Simulation summary

Calculations on ScMn6Ga2Ge4 [P6/mmm, #191] with DFT-PBE yield an E_f of -0.25 eV per atom.
With PBE+D3, we obtain for RhTe2I [Pca2_1, #29] an E_f of -0.38 eV per atom.
Calculations on Y2AgAu4In [R-3m, #166] with DFT-r2SCAN yield an energy relative to competing phases of 30 meV per atom and a total DOS at the Fermi energy of 0.45 per eV per atom.
With DFT-PBE, we obtain for Zr6SiBi2 [P-62m, #189] an E_f of -0.53 eV per atom.
With DFT-r2SCAN, we obtain for Na5LiSi2O7 [P1, #1] an E_f of -2.40 eV per atom.
Calculations on Li2YPt2As2 [R-3m] with DFT-r2SCAN yield a mean atomic volume of 18.0 Å3/atom.
With DFT-PBE, we obtain for FePCl8 [F-43m, #216] a largest atom-resolved magnetic moment of 3.63 μB, a magnetic polarization J of 0.00 T and an energy of the lowest non-ferromagnetic order relative to the ferromagnetic state of -3 meV per magnetic atom.
With r2SCAN+U, we obtain for Mn2OCl2 [I4/mmm, #139] a mean atomic volume of 19.8 Å3/atom.
Calculations on Li5OCl3 [P4/mmm] with DFT-r2SCAN yield a mean atomic volume of 14.0 Å3/atom.
With DFT-r2SCAN, we obtain for NaMgFe2O4 [R-3m, #166] a largest atom-resolved magnetic moment of 3.56 μB, a magnetic polarization J of 0.00 T and an abs(P(E_F)) of 0.0 %.
With r2SCAN+U, we obtain for Cs2KNiF6 [I4/mmm] a mean atomic volume of 17.8 Å3/atom.
Calculations on brannerite-type magnesium metavanadate with DFT-HSE06 yield a calculated smallest valence-to-conduction band separation at the same k-point of 4.07 eV.